Simulation summary

1. amorphous In-Ga oxide (In:Ga = 1:1), Ga atom (bonded to 4 O; 3.35 Å from the defect) at an O vacancy with one H 2.1 Å away (charge -1; as H on metal; the missing O was bonded to 3 Ga; the metals nearest to the vacant site are Ga at 1.7 Å, In at 1.7 Å, Ga at 2.7 Å, Ga at 3.3 Å and Ga at 3.4 Å): LAK on r2SCAN geometries (remark: such values missed their lab check; a learned potential made the glass; metals trap two of the electrons, and in HSE06 such forms are almost never as stable as charge +1; includes a lasting rearrangement of the glass) ⁷¹Ga QCC (C_Q) 22.4 MHz
2. α-cristobalite SiO2(101) with 4.9 single silanols per nm², band of the torsion of CH3 bonded to N (mixed with the skeletal bend at N bonded to two C and Si; one mode per cell) at the reacting site after the step Hf-O-H* + SiH(NMe2)3 → Hf-O-SiH(NMe2)2* + HNMe2 (earlier: HfCl4 binds at O-H and loses Cl as HCl, then H2O replaces the grafted group's Cl with OH, releasing HCl (three times)), 1.6 nm² cell: DFT (PBEsol) (remark: not checked against measurements; the product may have lower forms) out-of-plane IR intensity per cell 4.2 km/mol
3. the product complex of the gas-phase reaction Hf(MeCp)2(CH3)2 + SiH(NH2)3 → HfH(MeCp)(CH3)2 + Si(NH2)3(cyclo[C(CH3)CHCHCHCH]), singlet; second reactant: a molecular model of a hydride on nitride; surface modeled: silicon nitride: ωB97X-D3(BJ) S − S(separated reactants) at 298 K and 1 bar -188.5 J/(mol K), bond length d_Hf–Si of the additional bond between the two reacting species 3.11 Å, Mayer bond order of the additional Hf–Si bond between the two reactants 0.14, d(Hf–N) of the shorter extra bond linking the two reactants 2.42 Å, bond order (Mayer) of the shorter extra hafnium–nitrogen bond joining the two reactants 0.36, Hf···N separation in the longer of the additional bonds joining the reactants 2.47 Å
4. gaseous NMe3, name: trimethylamine: binary-encounter-Bethe (BEB) theory on G0W0 levels//ωB97X-D3(BJ) (remark: not checked against measurements) total cross section for ionization by electron impact at 70 eV 11.7 Å², total cross section for ionization by electron impact at 100 eV 11.4 Å², total cross section for ionization by electron impact at 200 eV 9.03 Å², total cross section for ionization by electron impact at 500 eV 5.28 Å², total cross section for ionization by electron impact at 1000 eV 3.20 Å²
5. amorphous phase of In-Ga-Zn-O with 3:1:1 cation stoichiometry, In atom (bonded to 6 O; 3.97 Å from the defect) at interstitial H (charge -1; as H on metal; nearest metals Ga at 1.8 Å, In at 1.9 Å, Zn at 3.0 Å, In at 3.4 Å and In at 3.4 Å): r2SCAN meta-GGA (remark: not checked against measurements; a learned potential made the glass; usually not the lowest form at this charge; without the cell's charged background, about 0.2 eV higher per unit of positive charge; with the core hole its sign may differ) initial-state In 1s core-level binding energy shift relative to the In average in the defect-free film -0.34 eV, initial-state In 1s core-level binding energy shift relative to the same atom in the defect-free structure -0.24 eV
6. theta-Al2O3 (C2/m), N on O's site next to Si on Al's site, charge +1, spin 1/2, on the Al site with 4 O at a mean 1.77 Å and the O site with 3 Al at a mean 1.79 Å, about C1 symmetry, nucleus: Al with 3 O at 1.74 to 1.78 Å and 1 N at 1.86 Å, 1.86 Å from the atom with the most spin: HSE06 hybrid DFT (remark: the isotropic part lacks core polarization) smallest-magnitude principal value of the ²⁷Al hyperfine tensor -28.7 MHz, intermediate-magnitude principal value of the ²⁷Al hyperfine tensor -29.7 MHz, ²⁷Al principal hyperfine constant Aii (largest in magnitude) -30.9 MHz
7. rock salt GaN with Ca on 25% of the cation sites and Ge on 25% of the cation sites, stress-free, one quasi-random Ga24Ca12Ge12N48 cell: HSE06 on r2SCAN+rVV10 geometries (remark: this method missed its lab check) theoretical bandgap energy (counting any defect levels) 2.34 eV
8. *SiH(CH3)3 → *Si(CH3)3 + *H on Ru(0001) predosed with chlorine to 5.9 atoms nm⁻², 1.02 nm² cell: harmonic transition-state theory on r2SCAN+rVV10//rev-vdW-DF2 (remark: the same calculation in rev-vdW-DF2 missed its lab check on clean surfaces' barriers; may be too fast, as any rise to the separated fragments isn't counted) log10 of the forward rate coefficient in s⁻¹ at 200 °C 10.2, log10 of the forward rate coefficient in s⁻¹ at 300 °C 10.5, log10 of the forward rate coefficient in s⁻¹ at 400 °C 10.7
9. aqueous conversion of [Ce(SO3)(H2O)7]⁺ (capped square antiprismatic, doublet, ligand bound by 2 O) to [Ce(SO3)(H2O)6]⁺ (dodecahedral, doublet, ligand bound by 2 O), balanced by liquid water; ligand, in any protonation state: sulfite: PBE0-D3(BJ)/SMD//B3LYP-D4 with no outer waters (remark: not checked against measurements) ΔG° at 25 °C -2.8 kJ/mol
10. HfN (#225), in shear on (111) along [11-2], other stresses relaxed: r2SCAN meta-GGA ΔV/V0 at shear strain γ = 1.4% 0.0 %, ΔV/V0 at shear strain γ = 3.5% 0.1 %, ΔV/V0 at shear strain γ = 7% 0.4 %, ΔV/V0 at shear strain γ = 10.5% 0.9 %, ΔV/V0 at shear strain γ = 14% 1.6 %, ΔV/V0 at shear strain γ = 17.5% 2.5 %
11. reaction Rh(cyclo[CH2CH2CHCHCH2CHCHCH])(Cp)* → Rh(Cp)* + cyclo[CH2CH2CHCHCH2CHCHCH]* on Rh(100): harmonic transition-state theory on RPBE//rev-vdW-DF2 (remark: an adsorbate's ring lies on the surface, and has nearly left its metal; close to its periodic image, so may depend on the cell's size; DFT didn't follow the whole path; an earlier saddle may be higher) log10 of the forward rate coefficient in s⁻¹ at 200 °C 4.2, log10 of the forward rate coefficient in s⁻¹ at 300 °C 5.6, log10 of the forward rate coefficient in s⁻¹ at 400 °C 6.6
12. pristine MgO(100), etch step CCl4(g) → CCl3 (on 2 Mg) + Cl (on 2 Mg), where the CCl3 is held only through its Cl, with no bond from its C to the surface (CCl4 breaking its C-Cl bond), 1.41 nm² cell: RPBE//r2SCAN+rVV10 (remark: not checked against measurements; a far lower form of the product probably exists) ΔE (separated reactants → product) 1.73 eV
13. Ruddlesden-Popper Sr5Ti4O13 with 1 La for Sr and 1 Na for Sr in 2 formula units, lowest arrangement found, stress-free, space group P1: r2SCAN+rVV10 (remark: not checked against measurements) theoretical bandgap energy 2.12 eV
14. Si2CN4 (#41), point defect Ta_C, with the pure elements as reservoirs: r2SCAN with HSE06 band edges (remark: not converged with the cell's size; not checked against measurements) formation energy with the Fermi level at midgap 1.18 eV, energetically most favorable charge state, Fermi level halfway between VBM and CBM 1 e
15. zincblende GaP, V_P–Zn_Ga pair, charge +2, atom: P with 1 Zn at 2.29 Å and 3 Ga at 2.34 to 2.37 Å, 2.3 Å from the defect: r2SCAN meta-GGA ground-state q_Bader(P) -0.81 e, shift in the QTAIM atomic charge of P from its value in the defect-free crystal -0.01 e
16. TaN(100) (cubic, clean, distorted), O atom (bonded to C and Al, and to Ta of the surface) of intact adsorbed AlMe2(OiPr), coverage 0.65 per nm²: RPBE ΔSCF on r2SCAN+rVV10 geometries (remark: not checked against measurements; the thin slab distorts; the surface is metastable, as it has a lower form; the slab is probably too thin, so it may be 0.4 eV off) core-level O 1s binding-energy shift (relative to O bonded to C and Al in gaseous AlMe2(OiPr), after adding the adsorbate-free surface's work function) -0.84 eV
17. amorphous InGaO_x (In/Ga = 1/5), O atom (bonded to 3 Ga; 3.24 Å from the defect) at interstitial H (charge +1; as a hydroxyl; nearest metals Ga at 2.4 Å, Ga at 2.6 Å, Ga at 2.7 Å, In at 2.8 Å and In at 2.9 Å): r2SCAN meta-GGA (remark: such values missed their lab check; a learned potential made the glass) ¹⁷O NMR quadrupolar coupling parameter C_Q 4.32 MHz, asymmetry ηQ of the quadrupole coupling tensor 0.31
18. Cu (#225), vacancy-mediated osmium diffusion, on Cu's site, paired with a vacancy of Cu: r2SCAN meta-GGA (remark: this method missed its lab check on differences between solutes) Ea for diffusion, equilibrium cv 2.69 eV, activation energy of diffusion at a fixed vacancy concentration 1.53 eV
19. the aqueous equilibrium [TeO(OH)2(H2O)] + C6H6O2 ⇌ [Te(C6H4O2)(OH)2] + 2 H2O, ligand, in any protonation state: catecholate: ωB97M-V/SMD//B3LYP-D4 with no outer waters (remark: not checked against measurements, and ωB97M-V/SMD's mean absolute error on binding constants is 9.3 log units) log K at 25 °C 4.3, ΔrG⦵(25 °C) -24.7 kJ/mol
20. H-capped 4H-SiC(0001), reaction Cl(g) + H* → HCl(g) (abstraction by a radical) at a surface Si atom, 0.98 nm² cell: HSE06-D3(BJ)//r2SCAN+rVV10 (remark: r2SCAN+rVV10 missed its lab check on barriers; no saddle was found) maximum rise in energy from any state to a later one on the full reaction and desorption profile 0.31 eV
21. hydroxylated rutile SnO2(110) with 4.7 terminal and 4.7 bridging OH groups per nm², reaction O-H* + ZnEt2 → O-ZnEt* + C2H6 (first ligand exchange), 1.29 nm² cell: transition-state theory on HSE06-D3(BJ)//r2SCAN+rVV10 (remark: r2SCAN+rVV10 missed its lab check on barriers; charge probably enters the slab's conduction band, so it's sensitive to the k-mesh and method; its electronic state is in doubt; sensitive to the slab's thickness; the path was followed in a higher electronic state; the surface has already gained unpaired spins) log10 of the surface reaction rate constant in s⁻¹, starting from the adsorbed state, at 100 °C 9.0, log10 of the surface reaction rate constant in s⁻¹, starting from the adsorbed state, at 200 °C 9.7, log10 of the surface reaction rate constant in s⁻¹, starting from the adsorbed state, at 300 °C 10.2, log10 of the surface reaction rate constant in s⁻¹, starting from the adsorbed state, at 400 °C 10.5
22. wurtzite AlN (P63mc), Li on Al's site next to O on N's site, charge +1, spin 1, about Cs symmetry: r2SCAN on HSE06 geometries total net spin on aluminum atoms 0.00 electrons, total net spin on lithium atoms 0.07 electrons, total net spin on nitrogen atoms 1.92 electrons, total net spin on oxygen atoms 0.00 electrons
23. reaction Ir(cod)(Cp)* → Ir(cyclo[CCHCHCHCH])(cod)* + H* on Ir(211) precovered with 7.7 CO per nm², 1.82 nm² cell, cod: 1,5-cyclooctadiene: harmonic transition-state theory on r2SCAN+rVV10//rev-vdW-DF2 (remark: the same calculation in rev-vdW-DF2 missed its lab check on clean surfaces' barriers; the saddle has no imaginary mode on a rigid slab; the barrier may be too low, as DFT didn't follow the whole path; any barrier to entering the layer is left out; may be too fast, as any rise to the separated fragments isn't counted) log10 of the reactive sticking probability at 300 °C, assuming no blocking by the layer 0.0
24. Be/Si co-doped rocksalt GaN with 16.7% Be and 16.7% Si on the cation sites, stress-free, one quasi-random Ga32Be8Si8N48 cell: r2SCAN+rVV10 V/N_cation 17.79 Å3
25. the aqueous cleavage of the Ge-Ge bond of GeH(OH)2-GeH3 (a cluster model of germanium) by NH2O⁻, 3 further explicit waters, etchant at 1 mol/L, associative path: ωB97M-V/C-PCM//B3LYP-D4 (remark: this method missed its lab check; the change with temperature is unreliable; ωB97M-V's barriers for Ge and SiGe are far above those from measured etch rates) log10 of the Eyring rate constant per bond (s⁻¹) at 80 °C and 1 M etchant 3.6
26. Ti_Al with added H near the a-Al2O3/a-InGaZnO4 interface, 1.3 Å into the amorphous Al2O3 from interface 1: r2SCAN meta-GGA (remark: one site in one model; the passivant doesn't stay bonded at the defect; its depth differs with its charge; not checked against measurements) energy of reaction for passivation, atoms referenced to H2 molecules, Fermi energy at midgap of a-InGaZnO4 (negative = exothermic) -1.33 eV
27. ML MoS2:O (O in place of S, 8.6 per nm²), recoil ejection of MoO from the surface, kick along the outward normal to the group MoO as a whole with ligands that it shared with its neighbours, which has 3 Mo-S, 2 Mo-O and 2 O-Mo bonds to the surface and whose Mo lies 1.63 Å below the highest atom, 1.40 nm² cell at 0 K: r2SCAN meta-GGA (remark: not checked against measurements) E_removal (neutral MoO to infinite separation, unrelaxed) 14.42 eV
28. Si–N bond scission by aqueous HF/HCl in the SiN_x model cluster Si(NH2)F2-NHSiH3, 3 further explicit waters, etchant at 1 mol/L, its parts already together, associative path: PBE0-D3(BJ)/SMD//B3LYP-D4 (remark: this method missed its lab check) ΔGRC relative to isolated reactants (T = 25 °C) 5.0 kJ/mol, activation free energy from the separated reactants to the first transition state (Si–F bond formation) at 25 °C 12.7 kJ/mol, Gibbs free energy at 25 °C of adduct intermediate Int1 referenced to the infinitely separated reactants -40.1 kJ/mol, free energy of the second transition state (2 hydrogen transfers) with respect to the isolated reactants at 25 °C -35.7 kJ/mol, relative Gibbs energy of the adduct INT2 (25 °C, separated reactants as zero) -42.0 kJ/mol, ΔG(INT3, adduct) vs. separated reactants at 25 °C -99.8 kJ/mol
29. bare Co(0001), recoil ejection of Co from the surface, kick 25° from the outward normal at a random open azimuth to the Co atom, which has 9 Co-Co bonds to the surface and is outermost, 0.63 nm² cell at 0 K, one trajectory after a recoil of 7.9 eV: r2SCAN molecular dynamics cobalt height increase Δh at 104.24 fs 3.54 Å, cobalt height increase Δh at 131.43 fs 4.01 Å, cobalt height increase Δh at 169.38 fs 4.50 Å
30. amorphous InGaZnO4, O atom (bonded to 2 In and 1 Ga; to 3 In and 1 Ga without the defect; 1.75 Å from the defect) at an O vacancy (charge +2; the missing O was bonded to 3 In; nearest metals In at 2.1 Å, In at 2.2 Å, In at 2.4 Å, Ga at 3.2 Å and In at 3.3 Å): r2SCAN meta-GGA (remark: such values missed their lab check; a learned potential made the glass; the sign means little, as η is near 1) ¹⁷O NMR quadrupolar coupling parameter C_Q -2.74 MHz, asymmetry ηQ of the quadrupole coupling tensor 0.97
31. AlMo3 (#223), isolated [111] wire in vacuum, 0.74 nm in diameter,, 24 atoms per repeat, as Al6Mo18: RPBE on rescaled r2SCAN geometries (remark: not checked against measurements) E − E_bulk per atom at 0 K 1.363 eV/atom, excess energy normalized by the nominal surface area at 0 K 2.60 J m⁻²
32. gaseous InMe(NMe3), name: methyl(trimethylamine)indium: G0W0@ωB97X-D3(BJ)//ωB97X-D3(BJ) (remark: not checked against measurements) binding energy of occupied level 14, counted from the highest, with levels of like energy grouped 29.2 eV